With r2SCAN meta-GGA, we obtain for the molybdenum cobalt silicide Mo3Co2Si3 (P63/mcm, hexagonal) a formation energy from the elements of -0.36 eV atom⁻¹.
With r2SCAN+rVV10, we obtain for NdSiTe (P4/nmm, tetragonal) (remark: 4f levels left out) a calculated bandgap of 0.00 eV.
With r2SCAN meta-GGA, we obtain for PdTi4Te8 (P-3m1) a formation energy from the elements of -0.77 eV atom⁻¹.
Calculations on EuZnIn12Se7S7 (R3, rhombohedral) with r2SCAN+rVV10 yield a shear modulus G of 10 GPa and a Young modulus of 27 GPa.